Computed values

Within AM05+U, BaSrCuSi2O7 (P21) (remark: doubtful: it includes the strain energy of another functional's geometry) is found to have a mixing energy relative to Ba2CuSi2O7 and Sr2CuSi2O7 in the P-421m structure of 0.108 meV atom⁻¹.